ωB97M-V//r2SCAN+rVV10 gives H2 adsorbed on amorphous SiO2 with 4.1 OH per nm², carrying the product of O-H* + Mo(MeCp)(CO)2(NO) → O-Mo(CO)2(NO)* + MeCpH (surface cell area 1.45 nm²) (remark: not checked against measurements; one patch of a glass that a learned potential made; the slab has a lower form) a molecular ΔE_ads (negative for binding) of -0.34 eV.
ωB97M-V//r2SCAN+rVV10 gives H2 adsorbed on hydroxylated monoclinic ZrO2(-111), with 4.5 bridging OH per nm², carrying the product of Mo(C6H6)2 → Mo(C6H6)* + C6H6 (surface cell area 1.33 nm²) (remark: not checked against measurements; the precursor's own reaction is doubtful) a molecular ΔE_ads (negative for binding) of -0.13 eV.
optB88-vdW//r2SCAN+rVV10 predicts that tetrakis(dimethylamido)hafnium adsorbed on a full inhibitor layer of pentanenitrile (bound by BuCN → C5H8N* + ½ H2; 2.7 per nm²), less one molecule per cell, on clean tungsten (110) surface (surface cell area 1.48 nm²) (remark: not checked against measurements; its electronic state is in doubt) has a molecular ΔE_ads (negative for binding) of -1.19 eV.
rev-vdW-DF2//r2SCAN+rVV10 gives bis(ethylcyclopentadienyl)ruthenium adsorbed on a full inhibitor layer of benzenethiol (bound by PhSH → C6H5S* + ½ H2; 1.9 per nm²) on clean ruthenium (0001) surface (surface cell area 1.57 nm²) (remark: not checked against measurements) a molecular ΔE_ads (negative for binding) of -0.69 eV.
r2SCAN+rVV10 gives MoCl5 adsorbed on a full inhibitor layer of (dimethylamino)trimethylsilane (bound by SiMe3(NMe2) + H* → SiC3H9* + C2H7N; 2.3 per nm²), less one molecule per cell, on rutile SnO2(110) terminated by 4.7 terminal and 4.7 bridging OH groups per nm² (surface cell area 1.29 nm²) (remark: not checked against measurements; sensitive to the slab's thickness) a molecular ΔE_ads (negative for binding) of -1.43 eV.
rev-vdW-DF2//r2SCAN+rVV10 gives H2 adsorbed on amorphous Al2O3 with adsorbed O-Co(C5H5)* (OH density 7.2 per nm²) from the reaction of cobaltocene (CoCp2) with O-H* that releases cyclopentadiene (surface cell area 1.11 nm²) (remark: not checked against measurements; includes a rearrangement of the surface; its electronic state is in doubt; one patch of a glass that a learned potential made; the precursor's own reaction is doubtful; the slab has a lower form) a molecular ΔE_ads (negative for binding) of -0.14 eV.
rev-vdW-DF2//r2SCAN+rVV10 gives HfCl4 adsorbed on Si0.5Ge0.5(100), with OH on each dimer's Si and H on its Ge, on alternate sides of the row (1.22 nm² cell) (remark: not checked against measurements; one random arrangement of the alloy) a molecular ΔE_ads (negative for binding) of -1.05 eV.
optB88-vdW//r2SCAN+rVV10 gives bis(ethylcyclopentadienyl)ruthenium adsorbed on OH-terminated hexagonal La2O3(0001) at a coverage of 10.0 OH nm⁻² (surface cell area 1.20 nm²) (remark: not checked against measurements; the slab has a lower form; the surface has many forms, and lower ones may exist) a molecular ΔE_ads (negative for binding) of -1.09 eV.
r2SCAN+rVV10 predicts that bis(ethylcyclopentadienyl)ruthenium adsorbed on a full inhibitor layer of pyridine (bound by pyridine → C5H4N* + H*; 2.0 per nm²) on a-MoO3 with 4.1 OH/nm² (Mo native oxide model) (surface cell area 1.46 nm²) (remark: not checked against measurements; a structure isn't fully relaxed; one patch of a glass that a learned potential made) has a molecular ΔE_ads (negative for binding) of -0.98 eV.
rev-vdW-DF2//r2SCAN+rVV10 gives H2 adsorbed on AlN(0001), with NH2 on three in four of the top Al atoms and NH3 on the rest, carrying the product of N-H* + Ru(acac)2(CO)2 → N-Ru(acac)(CO)2* + Hacac (surface cell area 1.00 nm²) (remark: not checked against measurements; the polar slab has an unscreened field; the precursor's own reaction is doubtful) a molecular ΔE_ads (negative for binding) of -0.07 eV.
optB88-vdW//r2SCAN+rVV10 predicts that MoCl5 adsorbed on a full inhibitor layer of acetic acid (bound by AcOH + OH* → C2H3O2* + H2O; 3.4 per nm²), less one molecule per cell, on amorphous WO3 with 4.1 × 10¹⁴ OH/cm² (model of W native oxide) (surface cell area 1.46 nm²) (remark: not checked against measurements; one patch of a glass that a learned potential made) has a molecular ΔE_ads (negative for binding) of -1.15 eV.
rev-vdW-DF2//r2SCAN+rVV10 predicts that (1,3-cyclohexadiene)(p-cymene)ruthenium adsorbed on bare Mo(110) (1.12 nm² cell) (remark: this method missed its lab check on desorption; crowded by its periodic images; the adsorbed molecule has a nearly broken bond) has a molecular ΔE_ads (negative for binding) of -4.88 eV.